Q: What does GGA-PBEsol give for a (0001)-oriented film of bismuth (with a thickness of about 8 Å)?
A: The cell length a is 4.526 Å, the ⟨dNN⟩ is 3.066 Å and the z_max − z_min of the atomic positions is 5.560 Å.

Q: What does GGA-PBEsol give for a (0001)-oriented film of tantalum digermanide (with a thickness of about 11 Å)?
A: The cell length a is 4.944 Å, the b lattice parameter is 8.563 Å, the ⟨dNN⟩ is 2.605 Å and the z_max − z_min of the atomic positions is 9.375 Å.

Q: What does GGA-PBEsol give for Al substituting for Ga (6-fold site) in In2Ga2GeO8 [P1] (1 in 4)?
A: The cell length a is 3.124 Å, the b lattice parameter is 6.511 Å, the lattice parameter c is 8.093 Å, the average bond length at the dopant site (6 nearest neighbors) is 1.948 Å and the change in average atomic volume is -1.422 %.

Q: What does rev-vdW-DF2 give for Bi at the S position (next to 1 Mo and 2 Nb) in NbWMo2S8 [Pmm2] (substitution level 1/16)?
A: The cell length a is 3.174 Å, the b lattice parameter is 12.88 Å, the lattice parameter c is 5.537 Å, the average bond length at the dopant site (3 nearest neighbors) is 3.000 Å and the change in average atomic volume is 4.132 %.

Q: What does GGA-PBEsol give for N substituting for C (site 4 of 5) in SnSi4C5 [P3m1] (6.67% N)?
A: The cell length a is 3.169 Å, the lattice parameter c is 13.01 Å, the average bond length at the dopant site (4 nearest neighbors) is 1.941 Å and the change in average atomic volume is -0.762 %.

Q: What does GGA-PBEsol give for Zr at the Ta position in TiTaSi4 [F222] (25% Zr substitution)?
A: The cell length a is 4.818 Å, the b lattice parameter is 8.276 Å, the lattice parameter c is 8.604 Å, the average bond length at the dopant site (10 nearest neighbors) is 2.724 Å and the change in average atomic volume is 1.629 %.

Q: What does r²SCAN give for Nb substituting for V (site 7 of 7) in TiV7Al4C4 [Pm] (14.3% Nb)?
A: The cell length a is 5.072 Å, the b lattice parameter is 2.933 Å, the lattice parameter c is 13.33 Å, the average bond length at the dopant site (3 nearest neighbors) is 2.147 Å and the change in average atomic volume is 3.055 %.

Q: What does GGA-PBEsol give for LiBaP [P31m]?
A: The cell length a is 7.553 Å and the lattice parameter c is 4.522 Å.

Task: estimate the GGA-PBEsol result for Fe2PtPd [Pmmm].
Answer: cell length a 2.681 Å, b lattice parameter 3.704 Å, lattice parameter c 5.366 Å, D_calc 12.87 g/cm^3, ⟨dNN⟩ 2.648 Å and min. internuclear distance 2.645 Å

Q: What does GGA-PBE give for Zn at the Co position (next to 2 Co, 5 Cu and 5 Ni) in CoNiCu2 [Cm] (substitution level 1/6)?
A: The cell length a is 8.427 Å, the b lattice parameter is 2.515 Å, the lattice parameter c is 8.806 Å, the average bond length at the dopant site (12 nearest neighbors) is 2.557 Å and the change in average atomic volume is 0.883 %.

Q: What does r2SCAN+D3(BJ) give for Cd substituting for In (site 4 of 8) in In8Se7S [Pm] (12.5% Cd)?
A: The cell length a is 7.009 Å, the b lattice parameter is 4.051 Å, the lattice parameter c is 16.46 Å, the average bond length at the dopant site (4 nearest neighbors) is 2.649 Å and the change in average atomic volume is -0.257 %.

Task: estimate the rVV10 result for GeSb2Se2Te2 [R3m].
Answer: cell length a 4.221 Å, lattice parameter c 40.68 Å, D_calc 5.788 g/cm^3, ⟨dNN⟩ 2.939 Å and mean spacing of neighbouring layers 13.56 Å

Task: estimate the GGA-PBEsol result for ordered Hf0.5Ti0.5Ge [Amm2].
Answer: cell length a 7.479 Å, b lattice parameter 3.802 Å and lattice parameter c 4.774 Å

Task: estimate the GGA-PBE result for P at the Sb position in dicopper antimonide [P4/nmm] (substitution level 1/8).
Answer: cell length a 4.003 Å, lattice parameter c 6.097 Å, average bond length at the dopant site (9 nearest neighbors) 2.614 Å and change in average atomic volume -2.243 %

Q: What does GGA-PBEsol give for NaCl-type gallium telluride?
A: The cell length a is 5.799 Å.

Q: What does r²SCAN give for Al at the Mg position (next to 6 Se) in Mg3SSe2 [P-3m1] (8.33% Al substitution)?
A: The cell length a is 3.800 Å, the lattice parameter c is 9.308 Å, the average bond length at the dopant site (6 nearest neighbors) is 2.667 Å and the change in average atomic volume is -0.025 %.